Computed values

compound  symmetry  system  functional  remark  bond length r(H–P) at the defect centre (64-site cell, one-point Brillouin-zone sampling) [angstrom]  bond length r(Mg–H) at the defect centre (64-site cell, one-point Brillouin-zone sampling) [angstrom]
zinc-blende GaP  F-43m  Mg on Ga's site next to interstitial H, charge 0, Cs symmetry  PBEsol at r2SCAN's lattice  the cell may be too small  1.445  1.928